| Compound | Symmetry | System | Method | Remark | Result |
|---|---|---|---|---|---|
| Ca3AuAl3Ge2 | P-62m | - | r²SCAN+SOC | - | DOS near E_F (about ±0.2 eV) 0.137 states/eV per atom |
| Sc2TeS | P6_3/mmc | biaxially strained by -1.2% in the (0001) plane | OFR2 | - | DOS near E_F (about ±0.2 eV) 0.325 states/eV per atom; strain energy 2.724 meV atom⁻¹; mean in-plane normal stress in the tension-positive convention -1.766 GPa |
| Ni4InGe3 | Im-3m | - | HSE | - | DOS near E_F (about ±0.2 eV) 0.314 states/eV per atom; G_VRH 18.20 GPa; Young's modulus (Voigt–Reuss–Hill average) 52.39 GPa; elastic constant C11 174.2 GPa; elastic constant C12 129.5 GPa; elastic constant C44 15.86 GPa |
| Y2AgAuTe | P-6m2 | - | HISS | - | DOS near E_F (about ±0.2 eV) 0.752 states/eV per atom; elastic constant C11 87.02 GPa; elastic constant C12 66.15 GPa; elastic constant C13 52.36 GPa; elastic constant C33 70.25 GPa; elastic constant C44 -10.70 GPa |
| BaVO2 | R-3m | - | PBEsol+SOC | not the ground state | DOS near E_F (about ±0.2 eV) 1.107 states/eV per atom; largest on-site spin moment 2.218 Bohr magnetons; maximum magnitude of the site-projected orbital moment 0.064 Bohr magnetons |
| BaZnGa2Ge | I-4m2 | - | r²SCAN+rVV10 | - | DOS near E_F (about ±0.2 eV) 0.305 states/eV per atom; direction-averaged Drude plasma frequency 4.053 eV; in-plane Drude plasma frequency 4.555 eV; c-axis Drude plasma frequency 2.787 eV; ⟨ρλ⟩ (orientational average) 20.95 10⁻¹⁶ Ω m²; bulk resistivity × MFP, basal plane 16.98 10⁻¹⁶ Ω m² |
| Ti3Co2Cu | P4/mmm | biaxially strained by +3% in the (001) plane | rMS-RPBEl | - | DOS near E_F (about ±0.2 eV) 0.695 states/eV per atom; spin polarization ratio near the Fermi energy 31.93 %; largest on-site spin moment 1.394 Bohr magnetons |
| NbTiC | P4/nmm | - | r²SCAN | - | DOS near E_F (about ±0.2 eV) 0.603 states/eV per atom; direction-averaged Drude plasma frequency 4.538 eV; in-plane Drude plasma frequency 5.419 eV; ⟨ρλ⟩ (orientational average) 11.84 10⁻¹⁶ Ω m²; bulk resistivity × MFP, basal plane 8.357 10⁻¹⁶ Ω m² |